Simulation summary

Cd2AuAgCs2Se4 (C2/m) / PBEsol+D3 (remark: doubtful: it includes the strain energy of another functional's geometry) / mixing energy relative to CsAuCdSe2 and CsAgCdSe2 in the Cmme structure -1.208 meV/atom